KNi3S3 (P63/m) by r2SCAN+rVV10 -> volume 17.8 Å³/atom
Th2Cu2Sn (P4/mbm), spin-orbit: if heavy by the Boltzmann equation for a metal (on r2SCAN's electron-phonon coupling, with PBEsol's spin-orbit correction) -> phonon-limited resistivity at 300 K in r2SCAN, with any correction for spin-orbit coupling 53.19 μΩ cm, phonon-limited resistivity at 300 K along the best direction 46.76 μΩ cm, ratio of the highest to the lowest resistivity by direction 1.57, mean free path of electrons at 300 K in r2SCAN, with any correction for spin-orbit coupling 4.3 nm, Drude lifetime of the electrons at 300 K in r2SCAN, with any correction for spin-orbit coupling 8.8 fs, resistivity at 300 K of a square wire 8 nm wide in r2SCAN, with any correction for spin-orbit coupling 73.3 μΩ cm